DFT results

Calculations on the reaction Si-O + HBr → Si-Br + H-O of one molecule with one Si-O bond in amorphous SiOₓ with x = 1.75 (modelled as Si40O70) (at one 1.65 Å bond picked for a low transition state, with the attacked Si bonded to 3 O and 1 Si, and the leaving O to 2 Si at an angle of 135° to the bond, in the product) with r2SCAN+rVV10 (remark: the glass is a bond-switching model) yield an interatomic distance from the attacked Si center to the leaving-group O of 3.09 Å, an internuclear distance r between the attacked silicon and the bromine of the attacking molecule of 2.25 Å, a d(Br_molecule–H_transferred) of 3.26 Å and an interatomic distance between the departing O and the migrating H of 0.97 Å.
Calculations on the reaction Si-O + NH3 → Si-NH2 + H-O of one molecule with one Si-O bond in densified amorphous SiO2 (at one 1.64 Å bond picked for a low transition state, with the attacked Si bonded to 4 O, and the leaving O to 2 Si at an angle of 122° to the bond, in the product) with r2SCAN+rVV10 (remark: the glass is a bond-switching model) yield an interatomic distance from the attacked Si center to the leaving-group O of 3.33 Å, an internuclear distance r between the attacked silicon and the nitrogen of the attacking molecule of 1.72 Å, a d(N_molecule–H_transferred) of 1.60 Å and an interatomic distance between the departing O and the migrating H of 1.00 Å.
Calculations on the reaction Si-O + CH3OH → Si-OCH3 + H-O of one molecule with one Si-O bond in phosphosilicate glass (PSG) with P:Si = 1:8 (Si32P4O74 model) (in the reactant complex for cleavage of one typical Si–O bond (length 1.61 Å, Si–O–Si angle 132°, Si center bound to 4 O, departing O to 2 Si)) with r2SCAN+rVV10 (remark: the glass is a bond-switching model) yield an interatomic distance from the attacked Si center to the leaving-group O of 1.61 Å, an internuclear distance r between the attacked silicon and the oxygen of the attacking molecule of 4.26 Å, a d(O_molecule–H_transferred) of 0.97 Å and an interatomic distance between the departing O and the migrating H of 3.75 Å.
With r2SCAN+rVV10, we obtain for the reaction Si-O + HCl → Si-Cl + H-O of one molecule with one Si-O bond in B- and P-doped silica glass with B:P:Si = 3:2:14 (simulated as Si28B6P4O75) (at one 1.6 Å bond picked for a low product, with the attacked Si bonded to 4 O, and the leaving O to 1 B and 1 Si at an angle of 140° to the bond, at the transition state) (remark: the glass is a bond-switching model) an interatomic distance from the attacked Si center to the leaving-group O of 1.87 Å, an internuclear distance r between the attacked silicon and the chlorine of the attacking molecule of 2.46 Å, a d(Cl_molecule–H_transferred) of 1.88 Å and an interatomic distance between the departing O and the migrating H of 1.01 Å.